With ωB97M-V//ωB97X-D3(BJ), we obtain for gaseous GeH2(SMe) (name: dihydrido(methanethiolato)germanium) (remark: not checked against measurements) an adiabatic electron affinity EA_ad of 2.00 eV. Calculations on gaseous CHFClI (name: chlorofluoroiodomethane) with r2SCAN-D4//ωB97X-D3(BJ) (remark: not checked against measurements) yield an adiabatic electron affinity (anion is a weakly bound complex of fragments) of 1.50 eV.